First-principles data

r2SCAN run on As dangling bond (backed by two Ga and one As) with added OH near the interface of Al2O3 on As-terminated GaAs(001), 1.2 Å into the GaAs from interface 2, the lower As-terminated (001) face of GaAs against Al2O3 (remark: one site in one model; one charge is only metastable; a lower structure may be missing; the passivant also bonds to other atoms; the passivant doesn't stay bonded at the defect; the defect moves or rebonds away from this site; a nearby site is lower; a lower state of another sort isn't counted; its depth differs with its charge; the same calculation in HSE06 missed its lab check) finished: transition level above valence band of GaAs (-1/-2) = -1.31 eV
r2SCAN run on an O vacancy near the interface of HfO2 on Ga-terminated GaAs(001), 1.1 Å into the amorphous HfO2 from interface 2, the lower cation-terminated (001) face of GaAs against HfO2, at a site bonded to 1 Ga + 2 Hf (remark: one site in one model; a metastable level in HSE06; the same calculation in HSE06 missed its lab check) finished: transition level above valence band of GaAs (+1/0) = 0.02 eV